MnS [Cmc2$_{1}$, #36] by PBEsol+U => largest atomic spin magnetic moment 4.360 μB [measured: MnS (α, Fm-3m): ordered moment = 5 μB (for Mn, 4.2 K)]
KRuF$_{6}$ [P312, #149] by SCAN => largest atomic spin magnetic moment 2.187 μB
VInSbF$_{6}$ [P3, #143], (0001) biaxial strain, ε = +1% by r2SCAN+rVV10 => largest atomic spin magnetic moment 2.357 μB, strain energy 0.774 meV per atom, average in-plane stress (tensile positive) 0.774 GPa
Na$_{2}$NiBr$_{5}$ [I4mm, #107] by LDA => largest atomic spin magnetic moment 0.593 μB
Ti3TaO7 [C2221] by HSE06 => largest atomic spin magnetic moment 0.750 μB
CaIr2O6 [P-31m] by HSE12s => largest atomic spin magnetic moment 1.054 μB
Gd2Si2O7 [C2/m], -0.75% biaxial strain in the (100) plane by r2SCAN => largest atomic spin magnetic moment 6.919 μB, strain energy 0.851 meV per atom, average in-plane stress (tensile positive) -1.353 GPa
Ba$_{2}$IrNiO$_{6}$ [Fm$\bar{3}$m, #225], (001) biaxial strain, ε = +2% by HSE06 => largest atomic spin magnetic moment 1.790 μB
La2GaFeO6 [R-3] by LDA+U (remark: not the ground state) => largest atomic spin magnetic moment 4.141 μB
CoSn$_{2}$I$_{6}$ [C2/m, #12], at the lattice parameters of CoPb$_{2}$I$_{6}$ by r2SCAN+rVV10 => largest atomic spin magnetic moment 2.542 μB
InFeB2O6 [R-3], +2% uniaxial strain along [11-20] by ωB97X (remark: not the ground state) => largest atomic spin magnetic moment 4.295 μB
Cd$_{2}$Mn$_{5}$Te$_{7}$ [R3m, #160] by PBEsol (remark: not the ground state) => largest atomic spin magnetic moment 4.441 μB